Calculations on a (100) slab in vacuum with 8 cation layers cleaved from bulk rock-salt AlN (space group Fm-3m) (2×2 cell, with 3 H2O taken up on each face per 32 Å² cell) with r2SCAN on r2SCAN+rVV10 geometries (remark: not checked against measurements; it may have no barrier to the lower form; only metastable) yield an E − E(bulk P63mc wurtzite + free H2O) at 0 K of 170.8 meV per cation.
With ωB97M-V/C-PCM//B3LYP-D4, we obtain for the scission by aqueous HF2⁻ of the Ge–N bond in a GeF3-NH2 cluster modeling the oxidized surface of germanium nitride (3 further explicit waters, etchant at 1 mol/L, associative path) (remark: this method missed its lab check) a Gibbs free energy of the reactant complex relative to the separated reactants at 25 °C of 35.9 kJ mol⁻¹, a ΔG for forming the first intermediate, an adduct, from the separate reactants at 25 °C of -18.1 kJ mol⁻¹, a free energy of the second transition state (2 hydrogen transfers) with respect to the isolated reactants at 25 °C of -13.7 kJ mol⁻¹, a ΔG(IM2) relative to isolated reactants (adduct, T = 25 °C) of -23.7 kJ mol⁻¹, a G_rel of the 3rd TS (3 H transfers, T = 25 °C, separated reactants as reference) of -19.5 kJ mol⁻¹ and a relative Gibbs energy of intermediate 3 (adduct, 25 °C, separated reactants = 0) of -52.0 kJ mol⁻¹.